DFT results

LiMnO2 [No. 15] | r2SCAN+U | calculated least direct gap 1.62 eV
UGeP [P4/nmm] | r²SCAN | formation energy -0.76 eV/atom
TeS2 [No. 5] | r2SCAN+rVV10 | magnetic moment 0.00 μB/atom
Na3Ru4O12 [No. 166] | r²SCAN | formation energy -1.23 eV/atom
NbPN3 [No. 15] | r²SCAN | density 5.25 g/cm³ | energy above competing phases 32 meV/atom | cohesive energy 5.60 eV/atom | states at Fermi level 0.15 per eV per atom
NaV2F6 [P4/n] | PBE+U | density 3.13 g/cm³
OsBeSi [No. 62] | r²SCAN | magnetic moment 0.00 μB/atom
V2OCl2 [No. 139] | r2SCAN+rVV10 | density 3.62 g/cm³ | cohesive energy 4.82 eV/atom
C3O3N3Br3 [Cm] | r2SCAN+D4 | magnetic moment 0.00 μB/atom
ScIr2B [No. 227], non-spin-polarized | r²SCAN | density 12.29 g/cm³ | cohesive energy 6.24 eV/atom | states at Fermi level 0.63 per eV per atom
MnScO3 [No. 9] | r2SCAN+U+rVV10 | magnetic moment 0.80 μB/atom
LaNbSe2Br5 [No. 22] | r2SCAN+D4 | density 4.25 g/cm³ | energy above competing phases 74 meV/atom
Tl3SbTe3 [No. 160] | r2SCAN+rVV10 | volume 35.4 Å³/atom
VFe3 [No. 225] | GGA-PBE | formation energy -0.13 eV/atom
K2CoS2 [Ibam] | HSE | calculated band gap 3.70 eV
Li3Sr3SbP2 [P-62m] | GGA-PBE | formation energy -0.97 eV/atom